formula & symmetry & system & functional & result \\
\hline
NaInSe$_{2}$ & R-3m & +2.4% axial strain along [1-100] at fixed cross-section & DFT (PBEsol) & ⟨d$_{NN}$⟩ 2.830 Å; shortest Na–X distance (X in the first shell) 3.028 Å; distance from Na to its farthest first-shell neighbor 3.050 Å \\
ZrSi$_{2}$O$_{6}$ & C222 & - & MACE-MPA-0+D3(BJ) (machine-learned potential) & enthalpy of formation -3.00 eV per atom \\